Calculated properties

Compound & System & Functional & Remark & Segregation energy from a substitutional site in bulk Mo (negative if bound) (most stable site) [eV] \\
\hline
Si impurity at the Σ9 (114)[1$\bar{1}$0] symmetric tilt grain boundary in body-centered cubic Mo & one segregated atom for every 0.84 nm² of boundary & DFT-r2SCAN & this method missed its lab check & -1.32 \\